Simulation summary

At the r2SCAN+rVV10 level, cubic ordered Hg0.75Cd0.25Te in P-43m shows a net spin moment of 0.0 μ_B/atom.
At the DFT-r2SCAN level, cubic ErNiH3 in Pm-3m (remark: 4f moments left out) shows a net spin moment of 0.0 μ_B/atom.
According to r2SCAN+rVV10, RbLuTe2 in R-3m has a net spin moment of 0.0 μ_B/atom.
According to DFT-HSE06, β-dipotassium carbonate has a net spin moment of 0.0 μ_B/atom.
At the DFT-r2SCAN level, rhombohedral Hf2CN in R-3m shows a net spin moment of 0.0 μ_B/atom.